DFT results

* ZnCuAs [P6₃mc], (112̄0) surface, 6.2 Å film: DFT (PBEsol) density of electronic states g(E) within roughly 0.4 eV on either side of the Fermi level 0.210 states/eV per atom
* AlCoTi [Cmcm]: SevenNet-0 (machine-learned potential) lowest Γ-point phonon frequency excluding acoustic modes (imaginary reported as negative) 124.3 cm⁻¹